First-principles data

r2SCAN meta-GGA gives Si$_{16}$Ta$_4$V$_3$W(311) surface (P222) a surface energy σ of 1.9 J/m2. r²SCAN+rVV10 predicts that the (01-14) surface of AcO (P-3m1) has a surface energy σ of 0.8 J/m2. r2SCAN meta-GGA gives HfMo$_7$(13$\bar{1}$) surface (C2/m) a surface energy σ of 3.0 J/m2. r2SCAN meta-GGA predicts that the (100) surface of MgZrN2 (I41/amd) has a surface energy σ of 1.3 J/m2. r²SCAN+rVV10 gives Li$_2$Mo$_3$Te$_4$(11$\bar{2}$0) surface (R3) a surface energy σ of 0.4 J/m2. r2SCAN meta-GGA predicts that Cu$_4$ScTh(211) surface (F$\bar{4}$3m) has a surface energy σ of 1.4 J/m2. r2SCAN meta-GGA gives O$_3$ScTi(111) surface (Pnma) (remark: may be polar) a surface energy σ of 1.5 J/m2. r²SCAN+rVV10 predicts that F$_7$Ge$_2$NbO(10$\bar{2}$) surface (Pc) has a surface energy σ of 0.1 J/m2.